Within GGA-PBEsol, a neutral Sn vacancy (V_{Sn}) (4-fold site) in Co3Sn7 [Im-3m] (40-atom cell) is found to have a N(E) within ~0.4 eV of EF of 0.463 states/eV per atom.
Rh substituting for Co in Hf3Co [Cmcm] (25% Rh) was studied in r²SCAN, where its N(E) within ~0.4 eV of EF equals 1.095 states/eV per atom.
Within r2SCAN+SOC, a neutral Zn-on-Pt antisite defect (Zn_{Pt}) in Pt2RhZn [Cmmm] (32-atom cell) is found to have a N(E) within ~0.4 eV of EF of 0.701 states/eV per atom.
As2CuO2Y2Zn [P-4m2] was studied in r2SCAN-L, where its N(E) within ~0.4 eV of EF equals 0.218 states/eV per atom.
Within mBEEF, BCaCuNi3 [P6/mmm] is found to have a N(E) within ~0.4 eV of EF of 0.360 states/eV per atom.
A P substitutional on C (P_{C}) in CRu2YZn2 [P4/mmm] (1 in 4) was studied in r2SCAN+SOC, where its N(E) within ~0.4 eV of EF equals 0.368 states/eV per atom.
A neutral Pd-on-Ge antisite defect (Pd_{Ge}) in Ge2LaMnPd [I-4m2] (25-atom cell) was studied in GGA-PBEsol, where its N(E) within ~0.4 eV of EF equals 0.617 states/eV per atom, its spin polarisation in the vicinity of the Fermi level equals 1.41 %, its net magnetic moment of the simulation cell (spin only) equals 17.46 Bohr magnetons and its largest on-site spin moment equals 3.479 Bohr magnetons.
Within GGA-PBEsol, a neutral Pd vacancy (V_{Pd}) (site 2 of 4) in In2Pd9Y [P4/mmm] (24-atom cell) is found to have a N(E) within ~0.4 eV of EF of 0.648 states/eV per atom.
A Cd substitutional on Ga (Cd_{Ga}) (site 1 of 2) in Ga2Ge3N8Zn3 [Cmm2] (1 in 4) was studied in r²SCAN, where its N(E) within ~0.4 eV of EF equals 0.099 states/eV per atom.
Within GGA-PBEsol, a neutral Pd vacancy (V_{Pd}) (site 4 of 5) in AgCrPd14 [P4/mmm] (32-atom cell) is found to have a N(E) within ~0.4 eV of EF of 1.348 states/eV per atom, a spin polarisation in the vicinity of the Fermi level of 19.53 %, a net magnetic moment of the simulation cell (spin only) of 4.205 Bohr magnetons and a largest on-site spin moment of 2.794 Bohr magnetons.
A Zr substitutional on Hf (Zr_{Hf}) in Ag3HfS4 [P-43m] (1 in 4) was studied in r2SCAN+SOC, where its N(E) within ~0.4 eV of EF equals 0.687 states/eV per atom.
Within r2SCAN+D3(BJ)-ATM, a Ta substitutional on Y (Ta_{Y}) in AlOY3 [Pm-3m] (1 in 24) is found to have a N(E) within ~0.4 eV of EF of 0.545 states/eV per atom.
A neutral Ca-on-Pt antisite in CaMg2Pt [Pnma] (32-atom cell) was studied in HSE, where its N(E) within ~0.4 eV of EF equals 0.419 states/eV per atom.
Ca2LaNiSr [P4/mmm] was studied in rev-vdW-DF2, where its N(E) within ~0.4 eV of EF equals 0.952 states/eV per atom.
The neutral N interstitial (N_{i}) in AgPt3 [P-6m2] (36-atom cell) was studied in r2SCAN+rVV10, where its N(E) within ~0.4 eV of EF equals 0.933 states/eV per atom.
Within HSE, Au4Cu [C2/m] is found to have a N(E) within ~0.4 eV of EF of 0.231 states/eV per atom.
Within GGA-PBEsol, a La substitutional on Sr (La_{Sr}) in Pt2SiSr [P3212] (1 in 9) is found to have a N(E) within ~0.4 eV of EF of 0.399 states/eV per atom.
A neutral La vacancy (V_{La}) in AgCu4Ge3La2 [P-4m2] (30-atom cell) was studied in r²SCAN, where its N(E) within ~0.4 eV of EF equals 0.383 states/eV per atom.
Within BEEF-vdW, Fe6Pd8CoNi [Cmmm] is found to have a N(E) within ~0.4 eV of EF of 0.817 states/eV per atom, a spin polarisation in the vicinity of the Fermi level of -64.51 % and a largest on-site spin moment of 3.065 Bohr magnetons.
A Ni substitutional on Pt (Ni_{Pt}) in AgAuPtZn [P4mm] (1 in 8) was studied in GGA-PBEsol, where its N(E) within ~0.4 eV of EF equals 0.305 states/eV per atom.
A Mg substitutional on Ca (Mg_{Ca}) (next to 12 Au and 2 Ca) in Au3BiCa2 [P6/mmm] (1 in 12) was studied in HSE (remark: doubtful), where its N(E) within ~0.4 eV of EF equals 0.296 states/eV per atom.
An O substitutional on P (O_{P}) (next to 4 Cu and 3 Zr) in Cu2P3Zr2 [P-1] (1 in 12) was studied in GGA-PBEsol, where its N(E) within ~0.4 eV of EF equals 0.377 states/eV per atom.
Within rev-vdW-DF2, GaRh5Y6 [Immm] is found to have a N(E) within ~0.4 eV of EF of 0.567 states/eV per atom.
GePt2 [P31m] was studied in BLYP (remark: doubtful), where its N(E) within ~0.4 eV of EF equals 0.220 states/eV per atom.
Within LDA, a neutral Ca-on-Mg antisite defect (Ca_{Mg}) (site 4 of 5) in CaMg14Zr [P4/mmm] (32-atom cell) is found to have a N(E) within ~0.4 eV of EF of 0.616 states/eV per atom.
Within LDA, a Na substitutional on Ca (Na_{Ca}) (20-fold site) in CaGaNi2 [C2/m] (1 in 9) is found to have a N(E) within ~0.4 eV of EF of 0.525 states/eV per atom.
Within OFR2, Ag3Al4Ba2Sn [P-4m2] is found to have a N(E) within ~0.4 eV of EF of 0.537 states/eV per atom.
Within GGA-PBEsol, a C substitutional on B (C_{B}) (site 3 of 4) in B4Co2FeNi [Pm] (1 in 16) is found to have a N(E) within ~0.4 eV of EF of 0.386 states/eV per atom.
The neutral O interstitial (O_{i}) in CaPPt [P213] (24-atom cell) was studied in r²SCAN, where its N(E) within ~0.4 eV of EF equals 0.327 states/eV per atom.
A Bi substitutional on Pt (Bi_{Pt}) (site 1 of 2) in Pt4Se10Ti [P-3m1] (1 in 12) was studied in rVV10, where its N(E) within ~0.4 eV of EF equals 0.348 states/eV per atom.
A Zr substitutional on Ca (Zr_{Ca}) in CaP2Pd2 [P2/m] (1 in 6) was studied in GGA-PBEsol, where its N(E) within ~0.4 eV of EF equals 0.421 states/eV per atom.
Ca2Mg3Zn [P63/mmc] was studied in LDA, where its N(E) within ~0.4 eV of EF equals 0.589 states/eV per atom.